Computed values

Within GGA-PBE, hexagonal cesium manganese iodide (CsMnI3) (P63/mmc) is found to have a net magnetization of 0.00 μB per atom.

orthorhombic Sc2PbS4 (Pnma) was studied in r²SCAN+rVV10, where its net magnetization equals 0.00 μB per atom.